ordered Hg₀.₅Zn₀.₅S (#8) / MACE-MPA-0 (machine-learned potential) / bulk modulus 58 GPa
AgInSeTe (R3m) / MACE-MPA-0 (machine-learned potential) / bulk modulus 41 GPa